First-principles data

When NH3/Ru(0001) precovered with cod at a density of 1.3 nm⁻² (1.59 nm² cell, cod: 1,5-cyclooctadiene) is calculated with r2SCAN+rVV10//rev-vdW-DF2 (remark: the same calculation in rev-vdW-DF2 missed its lab check on clean surfaces; the clean surface's cell may differ in width), the adsorption energy penalty vs. the clean surface (positive = weaker binding) is 0.23 eV. When MoH2Cp2 adsorbed on Mo(110) precovered with 10.3 CO per nm² (1.75 nm² cell) is calculated with RPBE//rev-vdW-DF2 (remark: the same calculation in rev-vdW-DF2 missed its lab check on clean surfaces; an adsorbate's ring lies on the surface, and has nearly left its metal; an adsorbed state may be short-lived; it may split as it lands), the adsorption energy penalty vs. the clean surface (positive = weaker binding) is 4.70 eV. When Ir(CH2CHCH2)(CO)3 adsorbed on Ir(111) precovered with 5.6 NH per nm² (1.61 nm² cell) is calculated with optB88-vdW//rev-vdW-DF2 (remark: the same calculation in rev-vdW-DF2 missed its lab check on clean surfaces; a bond is so stretched that an adsorbate may be little more than its pieces; a ligand is bound by another atom than usual; the layer rearranges into a higher form than its reference, and a lower one may exist; an adsorbed state may be short-lived; it may split as it lands; the layer has a lower arrangement that the search missed; the search may have missed a lower arrangement of the layer), the adsorption energy penalty vs. the clean surface (positive = weaker binding) is 1.06 eV. We ran optB88-vdW//rev-vdW-DF2 on HCOO on the hfac-covered Rh(211) surface (1.7 hfac nm⁻²) (1.78 nm² cell, hfac: hexafluoroacetylacetonate) (remark: the same calculation in rev-vdW-DF2 missed its lab check on clean surfaces; the layer has a lower arrangement that the search missed; the search may have missed a lower arrangement of the layer; the clean surface's cell may differ in width) and found that its adsorption energy penalty vs. the clean surface (positive = weaker binding) is -0.06 eV.